Task: estimate the r2SCAN meta-GGA result for YSnAs2 (space group P4/mmm) (remark: doubtful).
Answer: average DOS within approximately ±0.4 eV of the Fermi level 0.288 states/eV per atom

Task: estimate the DFT-LDA result for LiNi2AsP (space group Cmcm).
Answer: average DOS within approximately ±0.4 eV of the Fermi level 0.526 states/eV per atom

Task: estimate the vdW-DF3-opt2 result for Ca3AgIn2 (space group P4/mmm).
Answer: average DOS within approximately ±0.4 eV of the Fermi level 0.546 states/eV per atom

Task: estimate the r2SCAN+D3(BJ) result for SrCa2Ag2Zn (space group C2/m).
Answer: average DOS within approximately ±0.4 eV of the Fermi level 0.690 states/eV per atom and formation energy referenced to the Cmmm phases of Ca3Ag2Zn and Sr3Ag2Zn 16.04 meV/atom

Q: What does HSE06 hybrid DFT give for Ag10PtAu (space group Fmmm)?
A: The average DOS within approximately ±0.4 eV of the Fermi level is 0.232 states/eV per atom and the formation energy referenced to the Pmmm phases of Ag5Pt and Ag5Au is -3.585 meV/atom.

Q: What does vdW-DF-cx give for PtPd2Zn (space group Pmmm)?
A: The average DOS within approximately ±0.4 eV of the Fermi level is 0.831 states/eV per atom.

Task: estimate the rVV10 result for Nb2VAu9 (space group P-3m1) (remark: doubtful: a missing or small moment may come from starting with too little spin, or none).
Answer: average DOS within approximately ±0.4 eV of the Fermi level 1.512 states/eV per atom, spin polarisation in the vicinity of the Fermi level 10.23 % and maximum local spin moment 2.567 Bohr magnetons

Q: What does PBEsol+D3(BJ) give for Cd3Au3Ag2 (space group C2/m)?
A: The average DOS within approximately ±0.4 eV of the Fermi level is 0.282 states/eV per atom.

Q: What does r2SCAN meta-GGA give for FeTe (space group P63/mmc) (remark: doubtful: the run may have ended in a false, metastable or unconverged electronic or spin state)?
A: The average DOS within approximately ±0.4 eV of the Fermi level is 0.961 states/eV per atom, the spin polarisation in the vicinity of the Fermi level is -50.30 % and the frequency of the highest optical mode at Γ in the computed cell is 178.4 1/cm.

Q: What does TM give for SrNiSiGe2 (space group Fmm2)?
A: The average DOS within approximately ±0.4 eV of the Fermi level is 0.345 states/eV per atom.

Task: estimate the DFT (PBEsol) result for Sr2Mg2HfScPt4 (space group C222).
Answer: average DOS within approximately ±0.4 eV of the Fermi level 0.553 states/eV per atom, isotropic shear modulus μ (Hill approximation) 28.84 GPa, VRH-averaged elastic modulus E 77.94 GPa, frequency of the highest optical mode at Γ in the computed cell 311.5 1/cm, formation energy referenced to the I-4m2 phases of SrMgScPt2 and SrMgHfPt2 -7.162 meV/atom and Poisson's ratio (Voigt–Reuss–Hill average) 0.351

Q: What does WC give for TiGe (space group Cmcm)?
A: The average DOS within approximately ±0.4 eV of the Fermi level is 0.559 states/eV per atom.

Q: What does DFT-LDA give for FeTaSe3 (space group P2_1/m) (remark: not the ground state)?
A: The average DOS within approximately ±0.4 eV of the Fermi level is 0.652 states/eV per atom, the spin polarisation in the vicinity of the Fermi level is -29.88 % and the maximum local spin moment is 2.329 Bohr magnetons.

Task: estimate the r2SCAN meta-GGA result for ordered FeSn0.5Si0.5 (space group Immm).
Answer: average DOS within approximately ±0.4 eV of the Fermi level 0.660 states/eV per atom and frequency of the highest optical mode at Γ in the computed cell 295.6 1/cm

Q: What does DFT (PBEsol) give for AlCu3 (space group R-3m)?
A: The average DOS within approximately ±0.4 eV of the Fermi level is 0.304 states/eV per atom and the frequency of the highest optical mode at Γ in the computed cell is 308.0 1/cm.

Q: What does HSE06 hybrid DFT give for Ba2SrCu3O6 (space group C2/m)?
A: The average DOS within approximately ±0.4 eV of the Fermi level is 0.149 states/eV per atom and the formation energy referenced to the P4/mmm phases of SrCuO2 and BaCuO2 is 10.86 meV/atom.

Task: estimate the r2SCAN meta-GGA result for Fe6AlGaSi4 (space group I4/mmm) (-1.5% uniaxial strain along [001]).
Answer: average DOS within approximately ±0.4 eV of the Fermi level 0.573 states/eV per atom, strain energy 2.668 meV/atom and uniaxial stress (tension positive) -5.445 GPa

Task: estimate the optB88-vdW result for ZrNbN2 (space group P4/mmm).
Answer: average DOS within approximately ±0.4 eV of the Fermi level 0.471 states/eV per atom

Q: What does MS-PBEl give for La2PdPtIn2Ga4 (space group C222)?
A: The average DOS within approximately ±0.4 eV of the Fermi level is 0.455 states/eV per atom and the formation energy referenced to the I-4m2 phases of LaPdInGa2 and LaPtInGa2 is -1.355 meV/atom.

Q: What does DFT-LDA give for ZrFe3Co2 (space group Imm2)?
A: The average DOS within approximately ±0.4 eV of the Fermi level is 1.248 states/eV per atom, the spin polarisation in the vicinity of the Fermi level is -26.67 % and the maximum local spin moment is 2.569 Bohr magnetons.

Task: estimate the AM05 result for Ta8MnMo (space group P-1).
Answer: average DOS within approximately ±0.4 eV of the Fermi level 0.919 states/eV per atom

Task: estimate the r2SCAN meta-GGA result for TiNi4Ga (space group C2/m) (remark: doubtful: the average over energy may be far from the value at the Fermi level itself, and can even change the other way).
Answer: average DOS within approximately ±0.4 eV of the Fermi level 0.652 states/eV per atom

Q: What does HSE06 hybrid DFT give for Nb5Ir (space group P2/m)?
A: The average DOS within approximately ±0.4 eV of the Fermi level is 0.604 states/eV per atom.

Task: estimate the HSE06 hybrid DFT result for HfV2Mn (space group Immm).
Answer: average DOS within approximately ±0.4 eV of the Fermi level 0.688 states/eV per atom